Simulation summary

## tetragonal MnHg7Cu8Ag8Ge8S32 in I-4
r2SCANh results
calculated E_gap: 1.02 eV

## triclinic RbSbF5 in P1
G0W0 with spin-orbit coupling results
calculated E_gap: 7.26 eV

## rhombohedral NbZrCF in R3m
r2SCAN meta-GGA results
calculated E_gap: 0.00 eV

## monoclinic Zn2Na3SbO6 in C2/m
r2SCAN meta-GGA results
calculated E_gap: 2.84 eV